Calculations on Br4HfI2Rb2 in C2/m (uniaxial strain ε = +1.2% along [010]) with PET-OMat-S (machine-learned potential) yield a mean atomic volume of 41 Å3/atom. With TM, we obtain for B2 MnPd in Pm-3m (+2.4% biaxial strain in the (001) plane) (remark: not the ground state) a magnetic moment per atom of 2.2 μB/atom. With TASK, we obtain for AsAuBa2 in Fm-3m a theoretical bandgap of 1.4 eV. With PBEsol, we obtain for barium calcium tungstate (Ba2CaWO6) in C2/m (uniaxial strain ε = +1% along [001]) a strain energy per atom of 0.730 meV/atom and an applied uniaxial stress (σ > 0 for tension) of 1.601 GPa. With PET-OMAD-S+D3(BJ) (machine-learned potential), we obtain for ordered WS0.75Se1.25 in P3m1 (biaxially strained by -2.4% in the (0001) plane) a mean atomic volume of 17 Å3/atom. Calculations on K2NiF4-type Ba2O4Zr (at p = 6 GPa) with r2SCAN+D3(BJ) yield a static relative permittivity of 27. With LDA, we obtain for PbGe2F6 in C2/m (remark: without LO-TO splitting) a highest phonon wavenumber at q = 0 (without LO–TO splitting) of 508 cm^-1. Calculations on CInTi2Zr in P4/mmm with r2SCAN yield a mean atomic volume of 17 Å3/atom. With PBEsol, we obtain for Ba2Sr4ZrO8 in I4/mmm a theoretical bandgap of 3.0 eV. With HSE06, we obtain for Co3TlAl2 in P4/mmm (on the lattice of Co3GeAl2) a near-Fermi-level density of states (DOS, window half-width ≈ 0.2 eV) of 0.240 states/eV per atom. Calculations on AuHfPdPt in I-4m2 with r2SCAN yield a mean atomic volume of 17 Å3/atom. Calculations on ordered MoS0.5SeTe0.5 in R3m with rVV10 yield a formation energy from the elements of -0.6 eV per atom. With MACE-MPA-0 (machine-learned potential), we obtain for HKNaP in P3m1 a bulk elastic modulus of 20 GPa. Calculations on GaLa3Zn2 in P4/mmm with r2SCAN yield a lowest zone-center optical phonon frequency (negative if imaginary) of 59.95 cm^-1. Calculations on Al2As3B in P3m1 (uniaxial strain ε = -1% along [0001]) with N12 yield a mean atomic volume of 19 Å3/atom. With r2SCAN, we obtain for La4NiGa3 in Pmm2 a near-Fermi-level density of states (DOS, window half-width ≈ 0.2 eV) of 0.870 states/eV per atom.